DFT results

DFT (r2SCAN) gives BaCa2SeO6 (R-3) a calculated bandgap of 3.24 eV. hybrid DFT (HSE06) predicts that La₃Y₂LuSb₃P₃ (Cm) has a calculated bandgap of 0.00 eV. AM05 predicts that Ti₃Mo₃Ge₂Si (P6̄2m) has a calculated bandgap of 0.00 eV. DD-r2SCANH gives Cd2Ge2AsP3 (C2) (-1% uniaxial strain along [100]) a calculated bandgap of 1.36 eV. hybrid DFT (HSE06) predicts that B2 NiAl ([110], [001] shear strain component = +1.5%) has a calculated bandgap of 0.00 eV. Measurements on unstrained NiAl (CsCl structure, Pm-3m) find a band gap of 0 eV (metallic, no gap). DFT (r2SCAN) predicts that hexagonal BaBr₂ has a calculated bandgap of 4.36 eV. hybrid DFT (HSE06) gives delafossite CuAlO₂ (R3̄m) a calculated bandgap of 3.49 eV. rMS-RPBEl predicts that BaSc₂Y (P4/mmm) has a calculated bandgap of 0.00 eV. DD-RSH-CAM gives ScAl₂N₃ (I4̄m2) a calculated bandgap of 4.29 eV. hybrid DFT (HSE06) gives Cs₂NiF₆ (Fm3̄m) a calculated bandgap of 4.43 eV. M06-SX predicts that PdSn2 (Fm-3m) has a calculated bandgap of 0.00 eV. Experiment gives PdSn2 (phase not stated) a band gap of 0 eV (a metal, no gap). WC predicts that CaNi₂Al (R3̄m) (constrained to the CaNi₂Ga lattice) has a calculated bandgap of 0.00 eV.